Simulation summary

third transition state in the aqueous cleavage of the Zn-O bond of Zn(OH)(H2O)2-OIn(OH)2(H2O) (a cluster model of an oxide of In, Ga, Zn or Sn, such as IGZO or ITO) by H2O2 (keeping its O-O bond), 3 further explicit waters, etchant at 1 mol/L, a path on which the metal first binds the new group; at this point: Zn-O breaks / ωB97M-V/SMD//B3LYP-D4 / Wiberg bond order between the central Zn and the leaving O 0.03 / partial charge on the central Zn from IAO population analysis 1.55 e / q_IAO(leaving O) -0.94 e